Computed values

Crystal & System & Theory & Remark & Result \\
\hline
(2×1)-reconstructed Si(100) surface with one H per dimer atom, of which 3.4 per nm² are then replaced with Cl & recoil ejection of Cl from the surface, Cl recoil perpendicular to and away from the surface, outermost site, 1 Cl–Si surface bond, cell area 1.18 nm², 0 K & r2SCAN+rVV10 on r2SCAN geometries & the same calculation in r2SCAN missed its lab check on differences between elements' cohesive energies & ΔE for removal of neutral Cl to infinity (all atoms frozen) 4.22 eV \\
α-cristobalite SiO2(101) with 4.9 OCH3 per nm² & recoil ejection of O(CH3) from the surface, COM kick to O(CH3) along the outward normal, 1 O-Si bond to slab, group's O at depth 1.83 Å from topmost atom, A_cell = 1.63 nm², T = 0 K & r2SCAN+rVV10 on r2SCAN geometries & not checked against measurements & E_removal (neutral O(CH3) to infinite separation, unrelaxed) 5.58 eV \\
β-Si3N4(0001) with 6.0 F and 6.0 NH per nm² & recoil ejection of SiF from the surface, 1.50 nm² cell, 0 K, initial velocity along the outward normal given to the whole SiF unit, which is anchored by 3 Si-N bonds and whose Si sits 1.28 Å below the top atom & PBEsol on r2SCAN geometries & not checked against measurements & E_removal (neutral SiF to infinite separation, unrelaxed) 13.35 eV \\
Si0.5Ge0.5(100)-(2×1), with one H on each dimer atom, then modified (H replaced by F: 1.6 per nm²) & recoil ejection of SiF from the surface, 1.22 nm² cell, 0 K, initial velocity along the outward normal given to the whole SiF unit, which is anchored by 3 Si-Ge bonds and whose Si sits 1.53 Å below the top atom & PBEsol on r2SCAN geometries & not checked against measurements & E_removal (neutral SiF to infinite separation, unrelaxed) 5.81 eV \\